Calculated properties

hexagonal TaS [P6_3/mmc, #194] by GGA-PBEsol => DOS near EF (about ±0.2 eV) 0.596 states/eV per atom, Fermi-surface average of vF 6.191 10⁵ m/s
cubic perovskite MgTiO3 by r²SCAN+D3(BJ) => highest Gamma-point phonon wavenumber of the calculated cell 965.8 1/cm
triclinic Sn3Pb5O12 [P1, #1], (001)-plane biaxial strain: +1%, cell clamped out of plane by GGA-PBEsol (remark: doubtful) => static εr 27.5
monoclinic WV3Si3Ge [Pm, #6] by PET-OMat-S (machine-learned potential) => lowest zone-centre optic mode frequency (negative when imaginary) 113.2 1/cm
monoclinic Y2ScCuAg2O6 [C2, #5] by r²SCAN => orientationally averaged electronic relative permittivity εr,∞ 4.870, isotropically averaged refractive index n(λ → ∞) 2.207
Cd2Nb2S7 [C2/m] by HSE => atomic volume 27.2 A^3/atom
tetragonal Cu2ZnTiS4 [I-42m, #121] by r²SCAN (remark: without LO-TO splitting) => highest optical phonon frequency at Γ 411 1/cm
BaSr2LaO4 [Cm] by GGA-PBEsol => ΔHf -2.77 eV per atom
SrCuGe3 [I4mm] by PET-OMat-S (machine-learned potential) => elastic constant C44 34.12 GPa, Poisson's ratio (Voigt–Reuss–Hill average) 0.334, vL (polycrystal) 3.939 km/s, transverse acoustic velocity vT in polycrystalline form 1.967 km/s, Debye temperature derived from elastic moduli 239.6 K
tetragonal V2In [I4/mmm, #139] by OFR2 => atomic volume 15.6 A^3/atom
tetragonal AuAlSe2 [I-42d, #122] by LDA => atomic volume 23.2 A^3/atom
rhombohedral LuNaSSe [R-3m, #166] by r²SCANh => calculated electronic band gap 3.41 eV
monoclinic MgAl2Se2S2 [P2, #3] by r²SCAN+D3(BJ)-ATM => average electron effective mass 0.40 m0
triclinic ordered Al2Se1.5S1.5 [P1, #1] by r²SCAN (remark: doubtful) => average electron effective mass 0.30 m0
rhombohedral ordered In0.5Al0.5Sb [R3m, #160], [11-20] axis strained by +1.6%, remaining dimensions unchanged by PET-OMAD-S (machine-learned potential) => lowest zone-centre optic mode frequency (negative when imaginary) 30.71 1/cm
FrInTe2 [P63/mmc] by GGA-PBEsol (remark: without LO-TO splitting) => highest optical phonon frequency at Γ 158 1/cm
triclinic ordered AgTe0.25S1.75 [P1, #1], +1.2% (001) biaxial strain by r²SCAN => strain energy per atom 1.255 meV per atom, average in-plane stress (tensile positive) 0.744 GPa
Cr2Co [Fd-3m] by r²SCAN+rVV10 (remark: doubtful: the average over energy may be far from the value at the Fermi level itself, and can even change the other way) => DOS near EF (about ±0.2 eV) 0.923 states/eV per atom
cubic PtBiS [P2_13, #198] by PET-OMAD-S (machine-learned potential) => vL (polycrystal) 3.719 km/s, transverse acoustic velocity vT in polycrystalline form 1.826 km/s, Debye temperature derived from elastic moduli 222.4 K
trigonal BeZnSeTe [P3m1, #156] by DD-RSH-CAM => calculated smallest direct gap 2.613 eV
Ca6ZrSe8 [Fm-3m], +2.4% biaxial strain in the (111) plane, other dimensions held by GGA-PBEsol => calculated smallest direct gap 1.553 eV
cubic AlN [Fm-3m, #225], -1% (110) biaxial strain by r²SCAN+rVV10 => calculated electronic band gap 5.44 eV; vs experiment: unstrained AlN (wurtzite, P63mc): band gap 6.2 eV (298 K)
ZrTiSn2C4 [P3m1] by optPBE-vdW => ΔHf 0.26 eV per atom
monoclinic K2CaSnS4 [P2/m, #10] by BEEF-vdW => atomic volume 26.2 A^3/atom